Simulation summary

ErLi2S4Sb (space group P2/m, #10) by HSE06 (remark: 4f levels left out) → calculated bandgap 2.04 eV
Au2F8Fe (space group P2_1/c, #14) by HSE06 → calculated bandgap 0.00 eV
BiGaO3 (space group R-3, #148) by HSE06 → calculated bandgap 4.16 eV
LiNaPbSe2 (space group C2/m, #12) by HSE06 → calculated bandgap 2.08 eV
AsLaO3 (space group R-3m, #166) by r²SCAN+rVV10 → calculated bandgap 4.14 eV
C16H12O10 (space group P-1, #2) by r²SCAN+rVV10 → calculated bandgap 2.88 eV
Fe2O24P6SbTi3 (space group P1, #1) by HSE06 → calculated bandgap 1.86 eV
C12H8Cl3NO2S (space group P-1, #2) by HSE06 → calculated bandgap 4.73 eV
Ba2AlTiTe5 (space group Cmc21) by HSE06 → calculated bandgap 1.70 eV
Ba6PSe2Br3 (space group C2/m) by HSE06 → calculated bandgap 0.00 eV
CrF6Ti (space group I4/mmm, #139) by HSE06 → calculated bandgap 1.74 eV
Pd3In (space group Pmmn) by r²SCAN → calculated bandgap 0.00 eV
monoclinic O4Pr2SiTe by HSE06 (remark: 4f levels left out) → calculated bandgap 2.52 eV
As4Ba3Sb2Sr3 (space group P-62m, #189) by HSE06 → calculated bandgap 0.70 eV
dysprosium tribromide (space group C2/m, #12) by HSE06 (remark: 4f levels left out) → calculated bandgap 4.83 eV
LiTl3Pa2Te6 (space group C2/m) by HSE06 → calculated bandgap 1.54 eV
Y2Ni2Pt5Ga (space group P4/mbm) by r²SCAN → calculated bandgap 0.00 eV
CuMnS4Sn (space group Imma, #74) by HSE06 → calculated bandgap 0.00 eV
Bi2GeLa4Se (space group P2/m, #10) by r²SCAN+rVV10 → calculated bandgap 0.00 eV
Ag4RhF7 (space group F-43m) by HSE06 → calculated bandgap 2.30 eV
Ca2HfN4Np (space group P2/m, #10) by HSE06 → calculated bandgap 0.91 eV
lead aluminate (space group Ama2, #40) by HSE06 → calculated bandgap 5.27 eV
Ca4RaTe5 (space group C2/m, #12) by HSE06 → calculated bandgap 2.29 eV
BaCu2Se6Te2 (space group P-1, #2) by HSE06 → calculated bandgap 0.42 eV